Computed values

| Formula | Space group | System | Functional | Remark | Maximum S²σ/τ at 900 K for abs(S) ≥ 100 μV/K [×10¹⁰ W/(m K² s)] |
|---|---|---|---|---|---|
| BaMgAs2 | Fmm2, orthorhombic | conduction-band electrons | r2SCAN with spin–orbit coupling | The undoped crystal's own electrons and holes change the coefficient by 10 μV/K or more up to 10¹⁹ per cm³ at 300 K, up to 10¹⁹ at 600 K and up to 10²⁰ at 900 K, and the second set's often at heavier doping and lower temperature too. Those values hang on the gap, and on giving electrons and holes the same relaxation time. r2SCAN usually makes a gap too narrow. HSE06 gives these bands a gap of 0.12 eV | 38 |